When LaBrClI (Pm) (shear strain of +1.12% between the [100] and [010] directions) is calculated with r²SCAN+SOC, the strain energy Es is 0.267 meV per atom and the shear stress τ is 0.236 GPa. When LaPtSbO6 (P312) (-1.6% biaxial strain in the (0001) plane) is calculated with DFT (LDA), the strain energy Es is 5.648 meV per atom and the average in-plane stress (tensile positive) is -4.132 GPa. We ran MACE-MPA-0+D3(BJ) (machine-learned potential) on ZnSeF (C2) (+0.8% (001) biaxial strain) and found that its strain energy Es is 0.423 meV per atom and its average in-plane stress (tensile positive) is 0.408 GPa. When GST124 (R3m) ((0001) plane strained biaxially by +2%, remaining dimensions unchanged) is calculated with rVV10, the strain energy Es is 6.750 meV per atom and the average in-plane stress (tensile positive) is 1.555 GPa. We ran DFT-r2SCAN on tin carbide (P4_2/mnm) (uniaxial strain ε = -0.5% along [001]) and found that its strain energy Es is 0.336 meV per atom and its uniaxial stress (+ tensile, − compressive) is -1.282 GPa. We ran PET-OMAD-S (machine-learned potential) on NbYN2 (P6_3/mmc) (+1.5% (0001) biaxial strain) and found that its strain energy Es is 8.120 meV per atom and its average in-plane stress (tensile positive) is 7.097 GPa. We ran r²SCAN+D3(BJ) on As4S3O (P1) (+3% biaxial strain in the (001) plane) and found that its strain energy Es is 9.810 meV per atom and its average in-plane stress (tensile positive) is 2.255 GPa. When VCu2RbS4 (Ama2) (shear strain of +2.25% between the [100] and [010] directions) is calculated with DFT-r2SCAN, the strain energy Es is 0.192 meV per atom and the shear stress τ is 0.119 GPa. We ran DFT-PBEsol on silver aluminum sulfide (P3m1) (shear strain of +1.12% between the [0001] and [11-20] directions) and found that its strain energy Es is 0.168 meV per atom and its shear stress τ is 0.270 GPa. We ran DFT-PBEsol on 2H-SiC (P63mc) (+1% uniaxial strain along [11-20]) and found that its strain energy Es is 1.460 meV per atom and its uniaxial stress (+ tensile, − compressive) is 4.651 GPa. When t-hafnium oxide (uniaxial strain ε = +1% along [110]) is calculated with DFT-PBEsol, the strain energy Es is 1.514 meV per atom and the uniaxial stress (+ tensile, − compressive) is 4.425 GPa. We ran DFT-r2SCAN on AuScGe (F-43m) (+1.6% strain along [111], no Poisson relaxation) and found that its strain energy Es is 2.776 meV per atom and its uniaxial stress (+ tensile, − compressive) is 2.913 GPa.